According to HSE06, triclinic Sn9Cd11Li18AsHS39 (space group P1) has a calculated E_g of 2.75 eV.
At the HSE06 level, orthorhombic CuCsS (space group Cmcm) shows a calculated E_g of 2.68 eV.
According to r2SCAN, orthorhombic Ca2LaMg2Ge2O12As (space group Ibca) has a formation enthalpy of -2.67 eV/atom.
According to r2SCAN, Ti5Ta3Al2B8C2 (space group P63/mmc) has a formation enthalpy of -0.91 eV/atom.